ZnInGa [P-1] | SOGGA11 | DOS near EF (about ±0.4 eV) 0.375 states/eV per atom
Ti4CrCN4 [R3m], Pb substituting for Ti (site 2 of 4), 1 in 16 | DFT (PBEsol) | DOS near EF (about ±0.4 eV) 0.411 states/eV per atom | degree of spin polarisation around EF 2.96 % | total spin magnetic moment of the cell 8.317 μB | maximum local spin moment 1.991 μB
CaLaN4 [C2], neutral N vacancy (site 1 of 2), 24-atom cell | hybrid DFT (HSE06) | DOS near EF (about ±0.4 eV) 0.318 states/eV per atom
RuCo2Ni [P-6m2], substitutional Fe on the Ru site, 1/9 substitution | DFT (PBEsol) | DOS near EF (about ±0.4 eV) 1.265 states/eV per atom | degree of spin polarisation around EF -25.10 % | maximum local spin moment 1.775 μB
Mo5Ag2 [I4/mmm], neutral Mo-on-Ag antisite, 35-atom cell | hybrid DFT (HSE06) | DOS near EF (about ±0.4 eV) 0.577 states/eV per atom
V2NiAu [P4/mmm], neutral Ni vacancy, simulation box of 32 atoms | DFT-LDA | DOS near EF (about ±0.4 eV) 1.104 states/eV per atom
rhombohedral perovskite LaCuO3, substitutional S on the O site, 1/24 substitution | hybrid DFT (HSE06) (remark: doubtful: the cells may differ in a second way, such as a distortion that only some of them made, so their differences needn't come from the stated change) | DOS near EF (about ±0.4 eV) 0.047 states/eV per atom
Ba2SrIn [P4mm], neutral Sr vacancy, simulation box of 32 atoms | DFT (PBEsol) | DOS near EF (about ±0.4 eV) 1.211 states/eV per atom
SnSi5 [Cmc21], neutral Sn vacancy, 36-atom cell | DFT (r2SCAN) | DOS near EF (about ±0.4 eV) 0.156 states/eV per atom
Fe13Ge3 [Pm-3m] | MS1 | DOS near EF (about ±0.4 eV) 0.794 states/eV per atom | degree of spin polarisation around EF -22.05 % | maximum local spin moment 2.481 μB
Sc5PtPd2 [Fmmm], neutral Pd vacancy, 32-atom cell | SOGGA11 | DOS near EF (about ±0.4 eV) 1.133 states/eV per atom
Ca4Pt8Al5GaSi2 [Cmm2], distant dopant pair | rev-vdW-DF2 | DOS near EF (about ±0.4 eV) 0.476 states/eV per atom